Simulation summary

When tetragonal SnRh₃ (I4/mmm) is calculated with rMS-RPBEl, the density of states within about 0.2 eV of the Fermi energy is 1.246 states/eV per atom and the average Fermi velocity is 2.161 10⁵ m/s.
When trigonal Al₂ScSi₂ (P-3m1) is calculated with HSE06, the density of states within about 0.2 eV of the Fermi energy is 0.275 states/eV per atom.
We ran r2SCAN+rVV10 on tetragonal CrCo₂Se₄ (P-42m) (remark: doubtful) and found that its density of states within about 0.2 eV of the Fermi energy is 0.531 states/eV per atom, its spin polarization near E_F is -33.18 % and its maximum site-projected spin moment is 1.985 Bohr magnetons.
When Ti3NbMoAl3 (P4mm) is calculated with r2SCAN, the density of states within about 0.2 eV of the Fermi energy is 1.038 states/eV per atom.